Simulation summary

[PBEsol] 2H-MoS2, Cl_S–O_S pair, 2H polytype, at the measured lattice, charge 0, Cs symmetry: average distance between the defect O atom and 3 neighboring Mo atoms = 2.044 angstrom